First-principles data

monoclinic ZrO2 (space group P21/c), interstitial Na, in the growth that favours it most by r²SCAN with HSE06 band edges (remark: further charges may be stable) → formation energy with Fermi level in mid gap 0.75 eV
C15 CaPd$_{2}$ (space group Fd$\bar{3}$m, no. 227), (110) surface, outermost layer half a layer of Pd, subsurface CaPd by r2SCAN → surface energy 1.3 J/m2